Simulation summary

According to ωB97M-V//PBE0-D3(BJ), the gas-phase reaction WBr4 + NH3 → WBr3(NH2) + HBr (remark: not checked against measurements) has a ΔG<sub>rxn</sub> at 500 K and 1 bar of 33 kJ/mol and a ΔG<sub>rxn</sub> at 700 K and 1 bar of 26 kJ/mol. At the ωB97M-V//PBE0-D3(BJ) level, the gas-phase reaction Fe(iPr-amd)2 + H2O → Fe(OH)(iPr-amd) + HiPr-amd (iPr-amd: N,N'-diisopropylacetamidinato) (remark: not checked against measurements) shows a ΔG<sub>rxn</sub> at 500 K and 1 bar of 7 kJ/mol and a ΔG<sub>rxn</sub> at 700 K and 1 bar of -10 kJ/mol.